First-principles data

According to detailed balance with unit sticking on RPBE//rev-vdW-DF2, MoO2Cl/Mo(321) (remark: the same calculation in rev-vdW-DF2 missed its lab check on binding energies) has a log10 of the desorption rate constant in s⁻¹ (200 °C) of -32.1, a log10 of the desorption rate constant in s⁻¹ (300 °C) of -23.2 and a log10 of the desorption rate constant in s⁻¹ (400 °C) of -17.0.
At the detailed balance with unit sticking on r2SCAN+rVV10//rev-vdW-DF2 level, SiBrCl3 adsorbed on Si/Ti-terminated C54-TiSi2(131) (axes a < b < c) (remark: the same calculation in rev-vdW-DF2 missed its lab check on binding energies) shows a log10 of the desorption rate constant in s⁻¹ (200 °C) of 7.1, a log10 of the desorption rate constant in s⁻¹ (300 °C) of 8.6 and a log10 of the desorption rate constant in s⁻¹ (400 °C) of 9.7.
According to detailed balance with unit sticking on r2SCAN+rVV10//rev-vdW-DF2, W((CH3)3CN)2(N(CH3)2)2 adsorbed on W(110) (remark: the same calculation in rev-vdW-DF2 missed its lab check on binding energies) has a log10 of the desorption rate constant in s⁻¹ (200 °C) of -32.0, a log10 of the desorption rate constant in s⁻¹ (300 °C) of -22.3 and a log10 of the desorption rate constant in s⁻¹ (400 °C) of -15.5.
At the detailed balance with unit sticking on r2SCAN+rVV10//rev-vdW-DF2 level, H2 adsorbed on Al-terminated Al3Ta(110) (remark: the same calculation in rev-vdW-DF2 missed its lab check on binding energies) shows a log10 of the desorption rate constant in s⁻¹ (200 °C) of 11.6, a log10 of the desorption rate constant in s⁻¹ (300 °C) of 11.6 and a log10 of the desorption rate constant in s⁻¹ (400 °C) of 11.5.
According to detailed balance with unit sticking on rev-vdW-DF2, CH3CHCH2 adsorbed on Al-terminated θ-CuAl2(001) (remark: this method missed its lab check on binding energies) has a log10 of the desorption rate constant in s⁻¹ (200 °C) of 6.3, a log10 of the desorption rate constant in s⁻¹ (300 °C) of 8.3 and a log10 of the desorption rate constant in s⁻¹ (400 °C) of 9.6.
At the detailed balance with unit sticking on optB88-vdW//rev-vdW-DF2 level, Al(CH3)2Cl adsorbed on Ni(111) (remark: the same calculation in rev-vdW-DF2 missed its lab check on binding energies; a bond is so stretched that an adsorbate may be little more than its pieces; a pose with a barely broken bond is lower; some starts fell apart, so it may be short-lived) shows a log10 of the desorption rate constant in s⁻¹ (200 °C) of 2.2, a log10 of the desorption rate constant in s⁻¹ (300 °C) of 4.8 and a log10 of the desorption rate constant in s⁻¹ (400 °C) of 6.6.
According to detailed balance with unit sticking on optB88-vdW//rev-vdW-DF2, CH2CCHCCH on Al/Ni-terminated NiAl(110) (remark: the same calculation in rev-vdW-DF2 missed its lab check on binding energies) has a log10 of the desorption rate constant in s⁻¹ (200 °C) of -9.3, a log10 of the desorption rate constant in s⁻¹ (300 °C) of -4.2 and a log10 of the desorption rate constant in s⁻¹ (400 °C) of -0.6.
According to detailed balance with unit sticking on rev-vdW-DF2, CoCp2 adsorbed on Co(0001) (remark: this method missed its lab check on binding energies) has a log10 of the desorption rate constant in s⁻¹ (200 °C) of 3.6, a log10 of the desorption rate constant in s⁻¹ (300 °C) of 5.9 and a log10 of the desorption rate constant in s⁻¹ (400 °C) of 7.6.
According to detailed balance with unit sticking on r2SCAN+rVV10//rev-vdW-DF2, C2H2/Ir(211) (remark: the same calculation in rev-vdW-DF2 missed its lab check on binding energies) has a log10 of the desorption rate constant in s⁻¹ (200 °C) of -22.6, a log10 of the desorption rate constant in s⁻¹ (300 °C) of -15.7 and a log10 of the desorption rate constant in s⁻¹ (400 °C) of -10.8.
At the detailed balance with unit sticking on RPBE//rev-vdW-DF2 level, I2 on Si-terminated NiSi2(111) (remark: the same calculation in rev-vdW-DF2 missed its lab check on binding energies) shows a log10 of the desorption rate constant in s⁻¹ (200 °C) of 11.2, a log10 of the desorption rate constant in s⁻¹ (300 °C) of 11.8 and a log10 of the desorption rate constant in s⁻¹ (400 °C) of 12.3.
According to detailed balance with unit sticking on rev-vdW-DF2, CH3CH(OH)CH2NCH2 on δ-Ni2Si(100), Ni-terminated, in the b < a < c axis setting (remark: this method missed its lab check on binding energies) has a log10 of the desorption rate constant in s⁻¹ (200 °C) of -1.1, a log10 of the desorption rate constant in s⁻¹ (300 °C) of 2.2 and a log10 of the desorption rate constant in s⁻¹ (400 °C) of 4.5.
At the detailed balance with unit sticking on rev-vdW-DF2 level, CH3CCH adsorbed on N/Ti-terminated TiN(100) (remark: this method missed its lab check on binding energies) shows a log10 of the desorption rate constant in s⁻¹ (200 °C) of 11.2, a log10 of the desorption rate constant in s⁻¹ (300 °C) of 12.2 and a log10 of the desorption rate constant in s⁻¹ (400 °C) of 12.9.
According to detailed balance with unit sticking on RPBE//rev-vdW-DF2, CH3CH(CH3)NHCCH on Co/Si-terminated CoSi(100) (remark: the same calculation in rev-vdW-DF2 missed its lab check on binding energies) has a log10 of the desorption rate constant in s⁻¹ (200 °C) of -0.3, a log10 of the desorption rate constant in s⁻¹ (300 °C) of 3.1 and a log10 of the desorption rate constant in s⁻¹ (400 °C) of 5.4.
At the detailed balance with unit sticking on optB88-vdW//rev-vdW-DF2 level, SiH3CH2CHCH2 on Ni/Si-terminated NiSi(111) (remark: the same calculation in rev-vdW-DF2 missed its lab check on binding energies; some starts fell apart, so it may be short-lived) shows a log10 of the desorption rate constant in s⁻¹ (200 °C) of 0.5, a log10 of the desorption rate constant in s⁻¹ (300 °C) of 3.6 and a log10 of the desorption rate constant in s⁻¹ (400 °C) of 5.7.
At the detailed balance with unit sticking on optB88-vdW//rev-vdW-DF2 level, H2 adsorbed on Si-terminated TaSi2(10-12) (remark: the same calculation in rev-vdW-DF2 missed its lab check on binding energies) shows a log10 of the desorption rate constant in s⁻¹ (200 °C) of 11.1, a log10 of the desorption rate constant in s⁻¹ (300 °C) of 11.1 and a log10 of the desorption rate constant in s⁻¹ (400 °C) of 11.0.
According to detailed balance with unit sticking on r2SCAN+rVV10//rev-vdW-DF2, Al(C2H5)3 on Al/Co-terminated CoAl(110) (remark: the same calculation in rev-vdW-DF2 missed its lab check on binding energies; some starts fell apart, so it may be short-lived; the slab's lower magnetic state isn't used) has a log10 of the desorption rate constant in s⁻¹ (200 °C) of -1.1, a log10 of the desorption rate constant in s⁻¹ (300 °C) of 2.3 and a log10 of the desorption rate constant in s⁻¹ (400 °C) of 4.6.